DFT results

NbSi2 in P6222, Al migration by the interstitial mechanism | DFT (r2SCAN) | μ(Al) in the lowest-energy state: 0 Bohr magnetons | defect relaxation volume in the ground state: 20.0 Å³ | closest Al-Si contact in the lowest-energy structure: 2.28 angstrom | closest Al-Nb contact in the lowest-energy structure: 2.52 angstrom
Ni(111) (clean surface), ordered monolayer of the phosphonic acid C12H27O3P (R-PO(OH)2 → RPO3H* + ½ H2, R = dodecyl), 1-molecule cell, 3.21 molecules/nm² | BEEF-vdW on rev-vdW-DF2 geometries (remark: this kind of calculation missed its lab check; such changes were mostly too negative) | WF shift vs. uncoated substrate: -0.81 eV
second intermediate in the aqueous oxidation of the Si-H bond of SiF3-H by H2O2 with F⁻, 3 further explicit waters, etchant at 1 mol/L, its parts already together, multistep oxidation; at this point: adduct | ωB97M-V/SMD//B3LYP-D4 | Si-H WBO (bond to leaving group): 0.78 | q<sub>IAO</sub>(central Si): 1.71 e | IAO charge on the leaving H: -0.30 e
the reaction Si2H6* → 2 SiH3* on Co/Si-terminated CoSi(100) precovered with 1.9 (Cp) per nm², 1.56 nm² cell | RPBE//rev-vdW-DF2 (remark: it may split as it lands) | activation energy (E<sub>a</sub>) relative to the adsorbed reactant state: 0.67 eV
amorphous InGaZnO4 of low density (5.24 g/cm³), O atom (neighbours Ga at 2.05 Å (which has 5 O), In at 2.16 Å (5 O), In at 2.21 Å (4 O), In at 2.23 Å (5 O); 2.44 Å from the defect) at an O vacancy (charge 0; the missing O was bonded to 2 In and 1 Ga; nearest metals In at 2.4 Å, In at 2.5 Å, Ga at 3.1 Å, Ga at 3.4 Å and In at 3.5 Å), 1 eV broadening, energy scale calibrated to ZnO's measured peak | r2SCAN with half a core hole (remark: such values missed their lab check; a learned potential made the glass) | O K-edge onset energy (σ = 0.25 Mb): 531.63 eV | O K-edge XAS centroid (528–548 eV): 538.43 eV | oxygen K-edge absorption peak energy (1st of 4 peaks): 533.6 eV | O K-edge NEXAFS peak energy (2nd peak out of 4): 537.0 eV | energy position of peak 3 of 4 in the O K-edge absorption spectrum: 542.1 eV | X-ray absorption peak energy E<sub>p</sub> (O K edge, 4th of 4 peaks): 546.0 eV
S vacancy in the interfacial region of the h-BN/ML-MoS<sub>2</sub> stack, located in the single layer of MoS<sub>2</sub>, 1.5 Å off interface #1 | HISS (remark: one site in one model; the defect moves or rebonds away from this site; includes a wider rearrangement of the stack; a broken-symmetry spin state; the same calculation in HSE06 missed its lab check) | Fermi level at the 0/-1 charge-state crossover, relative to the monolayer MoS<sub>2</sub> VBM: 1.26 eV
an adlayer of Al(CH3) on Al-terminated Ni2Al3(10-11), 1.21 nm² cell | rev-vdW-DF2 (remark: at best metastable in rev-vdW-DF2; a forced packing, past saturation) | work function at an adsorbate density of 11.6 nm⁻²: 3.98 eV
β-Si<sub>3</sub>N<sub>4</sub>(0001) surface terminated with 6.0 NH<sub>2</sub> and 6.0 NH per nm², band of the scissor of NH2 bonded to Si (2 modes per cell) at the reacting site after the step N-H* + SiPh(OMe)3 → N-SiPh(OMe)2* + MeOH, slab model with a cell area of 1.5 nm² | r2SCAN+rVV10 (remark: such values missed their lab check in r2SCAN+rVV10; the product may have lower forms) | harmonic wavenumber of the lowest mode in the band: 1522 cm^-1 | harmonic vibrational frequency of the band's highest mode: 1528 cm^-1
short-circuited capacitor of tetragonal P4mm KNbO<sub>3</sub>(001) with VN(001) electrodes, 16 cation planes thick, ending in NbO2 below and KO above, rock-salt VN strained to fit the film, started as one domain, polarized away from the top interface | PBEsol on r2SCAN+rVV10 geometries (remark: not checked against measurements; sensitive to the k-mesh; carriers spilled into the film in r2SCAN+rVV10, so barriers and fields reflect a pinned band edge, not the interface) | electric field in the film perpendicular to the interfaces (positive in the polarisation direction): 0.7 MV/cm
short-circuited RuO<sub>2</sub>(100)/Pca2_1-Hf<sub>0.5</sub>Zr<sub>0.5</sub>O<sub>2</sub>(001)/RuO<sub>2</sub>(100) heterostructure with each electrode terminated by its O plane, 8 cation planes thick, ordered alloy, rutile RuO2 strained to fit the film, abrupt single-domain model, polarization counted from cubic fluorite, with 1 O removed for each outermost cation at its top interface, polarized away from the top interface | r2SCAN+rVV10 (remark: not checked against measurements; an electrode reconstructed) | normal component of the zero-field polarization for the geometry of the film's central layers, measured from centrosymmetric cubic fluorite: 51.2 μC/cm2 | out-of-plane lattice strain in the center of the film relative to bulk under the same in-plane strain: 0.1 %
c-BN, vanadium substituting for boron, spin-polarized, total moment 1 μB at charge state +1 and 2 μB at charge state 0 | hybrid DFT (HSE06) (remark: such barriers missed their lab check, and real ones can be far lower) | Marcus barrier for hole capture in charge state 0: 0.92 eV
N replacing O near the interface between an Al<sub>2</sub>O<sub>3</sub> overlayer and Al<sub>0.25</sub>Ga<sub>0.75</sub>N(0001), 0.7 Å from interface 1 into the amorphous Al<sub>2</sub>O<sub>3</sub> layer, Ga-polar Al<sub>0.25</sub>Ga<sub>0.75</sub>N(0001) in contact with a-Al<sub>2</sub>O<sub>3</sub>, site with 2 Al, 1 Ga nearest neighbours | HISS (remark: one site in one model; the same calculation in HSE06 missed its lab check) | effective electron correlation energy, U_eff, of the defect in charge state +2: 0.39 eV | effective electron correlation energy, U_eff, of the defect in charge state +1: 0.59 eV | effective electron correlation energy, U_eff, of the defect in charge state 0: 1.39 eV